YAsTe (space group P4/nmm), neutral arsenic antisite on the tellurium site (AsTe), 48-atom simulation cell / HSE06 hybrid DFT (remark: doubtful: the cells may differ in a second way, such as a distortion that only some of them made, so their differences needn't come from the stated change) / density of states within about 0.4 eV of the Fermi energy: 0.214 states/eV per atom
Au<sub>2</sub>Ag<sub>3</sub>In<sub>2</sub> (space group C2/m), substitutional palladium impurity at the silver site (PdAg) (next to 5 Ag, 4 Au and 3 In), 1 out of 12 / HISS / density of states within about 0.4 eV of the Fermi energy: 0.218 states/eV per atom